Within LAK on r2SCAN geometries, an O atom (bonded to 2 In and 1 Ga; 3.05 Å from the defect) at an O vacancy holding one H (charge +1; as H on metal; the missing O was bonded to 4 In; nearest metals In at 2.1 Å, In at 2.2 Å, In at 2.6 Å, In at 2.6 Å and In at 3.7 Å) in amorphous oxide with a metal composition of In:Ga:Zn = 3:1:1 (remark: such values missed their lab check; a learned potential made the glass) is found to have a ¹⁷O quadrupolar coupling constant C_Q of 4.35 MHz.
Within PBEsol on HSE06 geometries, the vacancy-P pair (v_O–P_Si) in zircon-type ZrSiO4 (charge 0, spin 1/2, about Cs symmetry, nucleus: O with 1 P at 1.63 Å and 2 Zr at 2.16 to 2.25 Å, 4.31 Å from the atom with the most spin, mean of 2 alike) is found to have an isotropic ¹⁷O hyperfine constant A_iso of -29.2 MHz, a uniaxial hyperfine constant b of the oxygen-17 nucleus (A∥ = a + 2b) of -2.97 MHz, a ¹⁷O quadrupole coupling constant of -4.38 MHz and a N↑ − N↓ in the atom's Voronoi cell of 0.022 electrons.
Within r2SCAN meta-GGA, an In atom (with a share of the trapped electrons; neighbours O at 2.14, 2.15, 2.19 and 2.43 Å; nearest metal Zn at 2.61 Å; 1.64 Å from the defect) at an O vacancy (charge 0; the missing O was bonded to 1 In and 3 Zn; nearest metals Zn at 1.6 Å, In at 1.6 Å, Zn at 2.2 Å, Zn at 2.8 Å and In at 3.3 Å) in amorphous ternary oxide containing indium and zinc in a mole ratio of 1 to 2 (remark: a learned potential made the glass; it may ionize in a larger cell) is found to have an excess s-electron population in the atomic sphere over that of the same atom in the absence of the defect of 0.11.
Within HSE06 hybrid DFT, V_O with added F near the a-La2O3/a-HfO2 interface (within non-crystalline HfO2, 0.5 Å from interface no. 1) (remark: one site in one model; a lower structure may be missing; not checked against measurements) is found to have a fluorine binding energy with respect to interstitial F 5.8 Å into amorphous HfO2 (positive = bound), Fermi level at the valence-band maximum of amorphous La2O3 of 2.08 eV and a binding energy versus interstitial F 5.8 Å into amorphous HfO2, positive if bound, E_F at the center of the a-La2O3 band gap of 2.08 eV.
A C atom (in C5H5; bonded to H and 2 C, and to Cu of the surface; one of 5 alike) of reacted LaCp3 (split into C10H10La (on Cu) and C5H5 (on Cu)) on bare Cu(111) surface (surface concentration Γ = 1.14 nm⁻²) was studied in RPBE ΔSCF on r2SCAN+rVV10 geometries (remark: its lab check passed, but had no case like this; other products may be lower), where its C 1s binding energy (referenced to the Fermi level, calibrated to one measured line) equals 284.26 eV.
Within HSE06 hybrid DFT, a vanadium-on-Ti substitution in anatase TiO2 (charge 0, spin 1/2, about Cs symmetry, nucleus: V with 6 O at 1.77 to 2.08 Å, part of the defect and with the most spin) (remark: transition-metal guests' couplings missed their lab check; the orbital term is left out, and may be large) is found to have a smallest-magnitude principal value of the ⁵¹V hyperfine tensor of -17.6 MHz, a ⁵¹V principal hyperfine parameter A_ii of intermediate magnitude of -21.6 MHz, a principal ⁵¹V hyperfine coupling constant of largest magnitude of -355 MHz and a core-polarization contribution to the isotropic ⁵¹V hyperfine coupling constant of -248 MHz.
Within LAK on r2SCAN geometries, an O atom (bonded to 2 Ga and 1 Zn at 1.80 to 1.95 Å) in amorphous Ga-Zn oxide (Ga:Zn = 2:1) (defect-free, quenched sample 4) (remark: such values missed their lab check; a learned potential made the glass) is found to have a ¹⁷O quadrupolar coupling constant C_Q of 5.32 MHz.
a shorted MFM stack of RuAl(110)/o-Hf0.5Zr0.5O2(001) (Pca21)/RuAl(110) (8 cation planes thick, ordered alloy, CsCl-type RuAl strained to fit the film, abrupt single-domain model, polarization counted from cubic fluorite, with 1/2 O added for each outermost cation at its top interface, polarized toward the top interface, planes counted from the interface that the polarization points away from) was studied in r2SCAN+rVV10 (remark: not checked against measurements), where its out-of-plane component of the cation–anion relative polar displacement for cation layer 2 equals 0.28 Å, its out-of-plane component of the cation–anion relative polar displacement for cation layer 3 equals 0.29 Å, its out-of-plane component of the cation–anion relative polar displacement for cation layer 4 equals 0.29 Å, its out-of-plane component of the cation–anion relative polar displacement for cation layer 5 equals 0.29 Å, its out-of-plane component of the cation–anion relative polar displacement for cation layer 6 equals 0.29 Å and its out-of-plane component of the cation–anion relative polar displacement for cation layer 7 equals 0.30 Å.
polar orthorhombic (Pca21) Hf0.25Zr0.75O2 with Si on 6.25% of the cation sites (stress-free, one quasi-random Zr23Hf7Si2O64 cell) was studied in DFT-LDA (remark: a more distorted form of the stress-free polar phase is lower), where its mean static dielectric constant at fixed strain equals 27.4, its static dielectric constant along the long a axis at fixed strain equals 20.2, its ε_b at fixed strain (static) equals 30.1 and its κ along the polar axis c (static, fixed strain) equals 32.0.
Zn/Zr co-substituted AlN in the layered hexagonal phase, kept flat, with cation-site fractions of 8.33% and 8.33%, respectively (+1% biaxial strain relative to the wurtzite phase's (0001) plane, one Al40Zn4Zr4N48 SQS cell) was studied in DFT-LDA (remark: the same calculation in HSE06 missed its lab check), where its computed band-gap energy (counting any defect levels) equals 1.76 eV.
Within optB88-vdW//rev-vdW-DF2, atomic H adsorbed on Al-terminated Al3Ta(110) precovered with 17.2 H per nm² (1.4 nm² cell) (remark: the same calculation in rev-vdW-DF2 missed its lab check on clean surfaces; the surface itself rearranges; the search may have missed a lower arrangement of the layer; may include a further rebuilding of the surface) is found to have a ΔE_f (vs. H2(g)) of -0.31 eV and an adsorption energy penalty vs. the clean surface (positive = weaker binding) of -0.36 eV.
Within rev-vdW-DF2 on r2SCAN+rVV10 geometries, the reaction Sr-O + NH3 → Sr-NH2 + H-O of one molecule with one Sr-O bond in SrTiO3 glass (at a representative 2.5 Å Sr–O bond, with the attacked Sr coordinated by 8 O, and the leaving O by 1 Ti and 3 Sr at 94°, 106° and 114° to that bond) (remark: not checked against measurements; a learned potential made the glass; other bonds change too; the search is unsure in glasses with a metal) is found to have an insertion energy of the intact molecule from the gas phase to a site beside the bond in the empty glass of 0.88 eV.